According to r²SCAN, GeMgSr [P4/nmm, #129] has a √⟨u²⟩ per Cartesian component for Sr at 0 K of 0.046 Å, a √⟨u²⟩ per Cartesian component for Mg at 0 K of 0.059 Å and a √⟨u²⟩ per Cartesian component for Ge at 0 K of 0.044 Å.

According to r²SCAN, BiO3Zn [R3, #146] has a √⟨u²⟩ per Cartesian component for Bi at 0 K of 0.031 Å, a √⟨u²⟩ per Cartesian component for Zn at 0 K of 0.045 Å and a √⟨u²⟩ per Cartesian component for O at 0 K of 0.060 Å.

At the r²SCAN level, Ca3CuIrO6 [C2/c, #15] shows a √⟨u²⟩ per Cartesian component for Ca at 0 K of 0.048 Å, a √⟨u²⟩ per Cartesian component for Cu at 0 K of 0.042 Å, a √⟨u²⟩ per Cartesian component for Ir at 0 K of 0.026 Å and a √⟨u²⟩ per Cartesian component for O at 0 K of 0.058 Å.

According to r²SCAN+rVV10, Cd3S2Te [Fdd2, #43] has a √⟨u²⟩ per Cartesian component for Cd at 0 K of 0.048 Å, a √⟨u²⟩ per Cartesian component for Te at 0 K of 0.043 Å and a √⟨u²⟩ per Cartesian component for S at 0 K of 0.054 Å.

According to r²SCAN, Fe2RbS3 [Cmcm, #63] has a √⟨u²⟩ per Cartesian component for Rb at 0 K of 0.060 Å, a √⟨u²⟩ per Cartesian component for Fe at 0 K of 0.048 Å and a √⟨u²⟩ per Cartesian component for S at 0 K of 0.059 Å.

According to r²SCAN+U, α-iron(III) oxide has a √⟨u²⟩ per Cartesian component for Fe at 0 K of 0.038 Å and a √⟨u²⟩ per Cartesian component for O at 0 K of 0.053 Å.

At the r²SCAN level, Er2Pd2Te2Y5 [Imm2, #44] shows a √⟨u²⟩ per Cartesian component for Er at 0 K of 0.038 Å, a √⟨u²⟩ per Cartesian component for Y at 0 K of 0.042 Å, a √⟨u²⟩ per Cartesian component for Pd at 0 K of 0.045 Å and a √⟨u²⟩ per Cartesian component for Te at 0 K of 0.038 Å.

According to r²SCAN+U, Y2ZnMnO6 [P21/c] has a √⟨u²⟩ per Cartesian component for Y at 0 K of 0.036 Å, a √⟨u²⟩ per Cartesian component for Zn at 0 K of 0.040 Å, a √⟨u²⟩ per Cartesian component for Mn at 0 K of 0.034 Å and a √⟨u²⟩ per Cartesian component for O at 0 K of 0.054 Å.